Simulation summary

Sn₃AlLa₁₂ (P4/mmm), neutral Ne interstitial defect, calculated in a cell of 32 atoms; OFR2; density of states within about 0.4 eV of the Fermi level: 1.120 states/eV per atom
TaCu₂LiSe₄ (P-42m); r2SCAN; bulk modulus: 23 GPa
CaZnPH (R-3m), (11-20) surface, 8.0 Å film; LDA; ionization potential: 3.9 eV
GaAgAuSc (F-43m); PBEsol; bulk modulus: 116 GPa
NbTi₂Ge₆ (C222); PBEsol; density of states within about 0.2 eV of the Fermi level: 0.349 states/eV per atom; shear modulus (Hill average): 108.7 GPa; Young's modulus (Hill average): 258.6 GPa; Poisson's ratio (Hill average): 0.190; longitudinal speed of sound in a polycrystal: 6.197 km/s; transverse speed of sound in a polycrystal: 3.836 km/s
ScTe (P4/nmm), (110) surface, 11.3 Å film; HSE06; density of states within about 0.2 eV of the Fermi level: 0.473 states/eV per atom
V₄ZrHf (F-43m), Ta-on-Hf substitution, site fraction 1/4; optB88-vdW; density of states within about 0.4 eV of the Fermi level: 1.820 states/eV per atom
TiSnPtSe6 (P312), sheet, 2 layers; LDA (remark: doubtful: the gap is so narrow that the bands may be inverted); mean electron effective mass: 0.67 electron masses